Computed values

According to r²SCAN+rVV10, the tetragonal polymorph of ZrO2 (P42/nmc) with 6.25% of its cation sites taken by Ca and 6.25% by W (cell and ions relaxed to zero stress, single Zr28Ca2W2O64 SQS cell) has an average bond length of W of 1.868 Å.